First-principles data

r²SCAN predicts that La4IrO7 (space group C2/m, #12) has a K0 of 126 GPa.
r²SCAN gives LiN (space group Pnma, #62) a K0 of 72 GPa.
r2SCAN+U gives CdMnFe4O8 (space group F-43m, #216) a K0 of 172 GPa.
r²SCAN predicts that NaLi2Ca3Mg3SbAs2Te3 (space group P4/nmm, #129) has a K0 of 38 GPa.
r²SCAN gives Al8Si (space group I4/mmm, #139) a K0 of 93 GPa.
r2SCAN+rVV10 gives Ba2Hf2(O2)F10 (space group C2/m, #12) a K0 of 56 GPa.
r²SCAN predicts that WC-type TaAs has a K0 of 185 GPa.
r²SCAN predicts that BaMg2Bi2 (space group Pnma) has a K0 of 34 GPa.